Simulation summary

Ag15Al16BiS24Te8 (space group P1, #1)
functional: r2SCAN with spin-orbit coupling
spin splitting at the top of the valence band with the r2SCAN meta-GGA: 7 meV
r²SCAN linear spin-splitting constant α_VBM: 0.08 eV Å
relative weight of the Rashba component in the r2SCAN valence-band-edge spin texture: 13 %
uniaxial share of the spin texture around the valence band maximum, calculated with r2SCAN: 73 %
overall proportion of VBM spin polarization along one axis from r2SCAN: 73 %

ordered HgAl2Ge0.5Si0.5As4 (space group Pm, #6)
functional: r2SCAN with spin-orbit coupling
spin splitting at the top of the valence band with the r2SCAN meta-GGA: 0.000 meV
r²SCAN linear spin-splitting constant α_VBM: 0.09 eV Å
relative weight of the Rashba component in the r2SCAN valence-band-edge spin texture: 50 %
uniaxial share of the spin texture around the valence band maximum, calculated with r2SCAN: 100 %
overall proportion of VBM spin polarization along one axis from r2SCAN: 75 %

GeTe2 (germanium ditelluride) (space group I-42d, #122)
functional: r2SCAN with spin-orbit coupling
spin splitting at the top of the valence band with the r2SCAN meta-GGA: 42 meV
r²SCAN linear spin-splitting constant α_VBM: 0.64 eV Å
relative weight of the Rashba component in the r2SCAN valence-band-edge spin texture: 0.00 %
uniaxial share of the spin texture around the valence band maximum, calculated with r2SCAN: 50 %
overall proportion of VBM spin polarization along one axis from r2SCAN: 50 %

Cs8TaNbAs2S6 (space group P1)
functional: r2SCAN with spin-orbit coupling
spin splitting at the top of the valence band with the r2SCAN meta-GGA: 71 meV
r2SCAN spin splitting at the conduction band minimum: 0.000 meV
linear spin-splitting coefficient at the conduction band minimum (r2SCAN): 0.05 eV Å
proportion of Rashba-type spin texture at the CB edge calculated with r²SCAN: 45 %
fraction of the CBM spin texture along a single axis (r2SCAN): 82 %

Cu16CdZn7Si7PoTe32 (space group P-42m)
functional: r2SCAN with spin-orbit coupling
spin splitting at the top of the valence band with the r2SCAN meta-GGA: 0.000 meV
r²SCAN linear spin-splitting constant α_VBM: 0.07 eV Å
relative weight of the Rashba component in the r2SCAN valence-band-edge spin texture: 0.00 %
r2SCAN spin splitting at the conduction band minimum: 2 meV
linear spin-splitting coefficient at the conduction band minimum (r2SCAN): 0.14 eV Å

AgAsKLiS2Se2 (space group C2, #5)
functional: r2SCAN with spin-orbit coupling
spin splitting at the top of the valence band with the r2SCAN meta-GGA: 6 meV
r²SCAN linear spin-splitting constant α_VBM: 0.16 eV Å
relative weight of the Rashba component in the r2SCAN valence-band-edge spin texture: 11 %
uniaxial share of the spin texture around the valence band maximum, calculated with r2SCAN: 97 %
overall proportion of VBM spin polarization along one axis from r2SCAN: 97 %

LaLuSe3 (space group P2_1/m, #11)
functional: r2SCAN with spin-orbit coupling
spin splitting at the top of the valence band with the r2SCAN meta-GGA: 0.000 meV
r²SCAN linear spin-splitting constant α_VBM: 0.00 eV Å
relative weight of the Rashba component in the r2SCAN valence-band-edge spin texture: 0.00 %
r2SCAN spin splitting at the conduction band minimum: 0.000 meV
linear spin-splitting coefficient at the conduction band minimum (r2SCAN): 0.00 eV Å

FO3SbZn (space group Cm, #8)
functional: r2SCAN with spin-orbit coupling
spin splitting at the top of the valence band with the r2SCAN meta-GGA: 1 meV
r2SCAN spin splitting at the conduction band minimum: 0.000 meV
linear spin-splitting coefficient at the conduction band minimum (r2SCAN): 0.02 eV Å
proportion of Rashba-type spin texture at the CB edge calculated with r²SCAN: 0.00 %
ΔE_valley (VBM, r2SCAN): 1 meV